{"compound": "Cd3Se2Te", "space_group": "P3m1", "method": "PW91", "calculated minimum direct band gap [eV]": 0.171}
{"compound": "Zn₂SeTe", "space_group": "P3m1, trigonal", "method": "DFT (LDA)", "calculated minimum direct band gap [eV]": 0.236, "observed": "ZnSe0.5Te0.5 (alloy, F-43m): band gap = 2.12 eV"}
{"compound": "AlIn₂P₃", "space_group": "P3m1, trigonal", "method": "PBE0@PBE", "calculated band-gap energy [eV]": 2.6}
{"compound": "NiMnCoS₄", "space_group": "Imma, orthorhombic", "method": "MACE-MPA-0 (machine-learned potential)", "heat of formation [eV per atom]": -0.5}
{"compound": "CuFe", "space_group": "P-6m2", "system": "-2% biaxial strain in the (10-10) plane", "method": "DFT (PBE)", "atomic volume [Å^3/atom]": 12}
{"compound": "VTe₂", "space_group": "Pa-3, cubic", "method": "DFT (r2SCAN)", "total magnetic moment per atom [μB/atom]": 1.0}
{"compound": "HfNbO4", "space_group": "P-4m2", "system": "at 6 GPa", "method": "DFT (PBE)", "density of states N(E) averaged over approximately E_F ± 0.2 eV [states/eV per atom]": 0.664}
{"compound": "NbTaO₅", "space_group": "C2/m, monoclinic", "system": "-2.4% [010] uniaxial strain", "method": "HSE06@PBE", "calculated minimum direct band gap [eV]": 4.346}